First-principles data

Formula, System, Method, Remark, Result
amorphous In-Ga oxide (In:Ga = 3:1), "O atom (bonded to 2 In and 2 Ga; to 1 In and 2 Ga without the defect; 3.89 Å from the defect) at interstitial H (charge +1; as a hydroxyl; nearest metals Ga at 2.5 Å, In at 2.5 Å, Ga at 2.7 Å, In at 2.7 Å and Ga at 3.0 Å)", LAK on r2SCAN geometries, such values missed their lab check; a learned potential made the glass; includes a lasting rearrangement of the glass, nuclear quadrupole coupling constant C_Q of ¹⁷O -1.81 MHz
a-In-Ga-O (cation ratio In:Ga = 1:5), "O atom (bonded to 1 In and 2 Ga; 2.80 Å from the defect) at interstitial H (charge -1; as H on metal; nearest metals Ga at 1.9 Å, In at 1.9 Å, Ga at 3.0 Å, Ga at 3.2 Å and Ga at 3.5 Å)", r2SCAN meta-GGA, such values missed their lab check; a learned potential made the glass; usually not the lowest form at this charge, nuclear quadrupole coupling constant C_Q of ¹⁷O 5.67 MHz; electric field gradient asymmetry parameter 0.44
amorphous Ga-Zn oxide (Ga:Zn = 5:1), "O atom (bonded to 1 Ga and 2 Zn; 2.65 Å from the defect) at interstitial H (charge -1; as H on metal; nearest metals Zn at 1.6 Å, Ga at 1.7 Å, Ga at 3.0 Å, Ga at 3.1 Å and Ga at 3.6 Å)", HSE06 on r2SCAN geometries, "such values missed their lab check; a learned potential made the glass; usually not the lowest form at this charge; the sign means little, as η is near 1", nuclear quadrupole coupling constant C_Q of ¹⁷O 5.49 MHz
a-In-Ga-O (cation ratio In:Ga = 1:2), "O atom (bonded to 1 In and 2 Ga; 2.09 Å from the defect) at an O vacancy holding two H (charge +2; as one H on metal and a hydroxyl; the missing O was bonded to 2 In and 1 Ga; nearest metals Ga at 1.9 Å, In at 2.7 Å, Ga at 3.0 Å, Ga at 3.2 Å and In at 3.4 Å)", HSE06 on r2SCAN geometries, such values missed their lab check; a learned potential made the glass, nuclear quadrupole coupling constant C_Q of ¹⁷O 5.46 MHz
amorphous In-Ga-Zn oxide (In:Ga:Zn = 1:4:1), "O atom (bonded to 1 In and 2 Ga; to 1 In, 1 Ga and 1 Zn without the defect; 3.44 Å from the defect) at interstitial H (charge -1; as a hydroxyl; nearest metals Zn at 2.4 Å, Ga at 2.5 Å, Zn at 2.6 Å, Ga at 2.6 Å and In at 3.1 Å)", r2SCAN meta-GGA, "such values missed their lab check; a learned potential made the glass; metals trap two of the electrons, and in HSE06 such forms are almost never as stable as charge +1; includes a lasting rearrangement of the glass", nuclear quadrupole coupling constant C_Q of ¹⁷O 6.04 MHz; electric field gradient asymmetry parameter 0.23
amorphous InGaZnO_x (In/Ga/Zn molar ratio 1/2/1), "O atom (bonded to 1 In, 1 Ga and 1 Zn at 1.85 to 2.11 Å), defect-free, quenched sample 6", r2SCAN with semicore states, such values missed their lab check; a learned potential made the glass, nuclear quadrupole coupling constant C_Q of ¹⁷O 5.36 MHz
a-Ga-Zn-O (cation ratio Ga:Zn = 1:2), "O atom (bonded to 4 Zn; 2.85 Å from the defect) at an O vacancy holding one H (charge -1; as H on metal; the missing O was bonded to 1 Ga and 3 Zn; nearest metals Zn at 1.3 Å, Ga at 1.7 Å, Zn at 2.0 Å, Zn at 2.1 Å and Zn at 3.2 Å)", LAK on r2SCAN geometries, "such values missed their lab check; a learned potential made the glass; it may ionize in a larger cell; metals trap two of the electrons, and in HSE06 such forms are almost never as stable as charge +1", nuclear quadrupole coupling constant C_Q of ¹⁷O 5.36 MHz
InGaZnO₄ (amorphous), "O atom (bonded to 2 Ga and 1 Zn; 2.83 Å from the defect) at interstitial H (charge -1; as H on metal; nearest metals Ga at 1.7 Å, Zn at 1.7 Å, Zn at 2.7 Å, Ga at 3.3 Å and Ga at 3.3 Å)", LAK on r2SCAN geometries, such values missed their lab check; a learned potential made the glass; usually not the lowest form at this charge; includes a lasting rearrangement of the glass, nuclear quadrupole coupling constant C_Q of ¹⁷O 5.63 MHz
amorphous Ga2O3, "O atom (bonded to 3 Ga; 3.45 Å from the defect) (the lower in coupling of 2 such) at an O vacancy with one H 2.4 Å away (charge -1; as H on metal; the missing O was bonded to 4 Ga; the metals nearest to the vacant site are Ga at 1.2 Å, Ga at 1.5 Å, Ga at 3.2 Å, Ga at 3.4 Å and Ga at 3.4 Å)", r2SCAN meta-GGA, such values missed their lab check; a learned potential made the glass; metals trap two of the electrons, nuclear quadrupole coupling constant C_Q of ¹⁷O 4.27 MHz; electric field gradient asymmetry parameter 0.62
amorphous In-Ga oxide (In:Ga = 1:1), "O atom (neighbours In at 2.06 Å (which has 5 O), In at 2.06 Å (5 O), In at 2.11 Å (6 O); 2.77 Å from the defect) at an O vacancy (charge 0; the missing O was bonded to 3 In and 1 Ga; nearest metals Ga at 1.5 Å, In at 2.0 Å, In at 2.4 Å, In at 2.5 Å and Ga at 3.5 Å)", LAK on r2SCAN geometries, such values missed their lab check; a learned potential made the glass, nuclear quadrupole coupling constant C_Q of ¹⁷O 5.44 MHz; electric field gradient asymmetry parameter 0.33
amorphous InGaZnO_x (In/Ga/Zn molar ratio 2/1/3), "O atom (bonded to 2 Ga and 1 Zn; 3.54 Å from the defect) at an O vacancy holding one H (charge +1; as H on metal; the missing O was bonded to 2 In and 2 Zn; nearest metals Zn at 2.0 Å, In at 2.1 Å, In at 2.4 Å, Zn at 2.5 Å and Zn at 3.5 Å)", LAK on r2SCAN geometries, such values missed their lab check; a learned potential made the glass, nuclear quadrupole coupling constant C_Q of ¹⁷O -4.04 MHz
a-Ga-Zn-O (cation ratio Ga:Zn = 1:1), "O atom (bonded to 1 Ga and 3 Zn; 3.90 Å from the defect) at interstitial H (charge -1; as a hydroxyl; nearest metals Ga at 2.5 Å, Zn at 2.6 Å, Zn at 2.7 Å, Ga at 2.7 Å and Ga at 3.6 Å)", r2SCAN meta-GGA, such values missed their lab check; a learned potential made the glass; metals trap two of the electrons; includes a lasting rearrangement of the glass, nuclear quadrupole coupling constant C_Q of ¹⁷O 1.83 MHz; electric field gradient asymmetry parameter 0.85
a-In-Zn-O (cation ratio In:Zn = 5:1), "O atom (bonded to 4 In at 2.13 to 2.26 Å), defect-free, quenched sample 3", LAK on r2SCAN geometries, such values missed their lab check; a learned potential made the glass, nuclear quadrupole coupling constant C_Q of ¹⁷O 2.30 MHz
amorphous InGaZnO_x (In/Ga/Zn molar ratio 3/2/1), "O atom (bonded to 2 In and 2 Ga; 3.41 Å from the defect) at interstitial H (charge -1; as H on metal; nearest metals Zn at 1.7 Å, Zn at 1.8 Å, Ga at 3.1 Å, Zn at 3.1 Å and Ga at 3.2 Å)", r2SCAN meta-GGA, such values missed their lab check; a learned potential made the glass; usually not the lowest form at this charge, nuclear quadrupole coupling constant C_Q of ¹⁷O 3.48 MHz; electric field gradient asymmetry parameter 0.88
amorphous InGaZnO_x (In/Ga/Zn molar ratio 10/1/1), "O atom (bonded to 3 In at 2.10 to 2.14 Å), defect-free, quenched sample 7", LAK on r2SCAN geometries, such values missed their lab check; a learned potential made the glass, nuclear quadrupole coupling constant C_Q of ¹⁷O 2.56 MHz
amorphous InGaZnO_x (In/Ga/Zn molar ratio 2/1/2), "O atom (bonded to 1 Ga and 3 Zn; 3.14 Å from the defect) at an O vacancy holding one H (charge +1; as H on metal; the missing O was bonded to 1 Ga and 3 Zn; nearest metals Zn at 2.0 Å, Zn at 2.2 Å, Ga at 2.3 Å, Zn at 2.7 Å and Zn at 3.3 Å)", HSE06 on r2SCAN geometries, "such values missed their lab check; a learned potential made the glass; the sign means little, as η is near 1", nuclear quadrupole coupling constant C_Q of ¹⁷O -3.08 MHz